We ran DFT (LDA) on Mg<sub>3</sub>Y<sub>2</sub>Hf [P4/mmm] and found that its formation energy per atom is 0.03 eV per atom.

We ran PET-OMat-S (machine-learned potential) on Cd4SSe2Te [I-42m] and found that its formation energy per atom is -0.58 eV per atom.

When CrMoNi<sub>10</sub> [I4/mmm] is calculated with PET-OMat-S (machine-learned potential), the formation energy per atom is 0.01 eV per atom.

We ran PET-OMat-S (machine-learned potential) on ErMnIr<sub>4</sub> [F-43m] (remark: not the ground state) and found that its formation energy per atom is -0.35 eV per atom.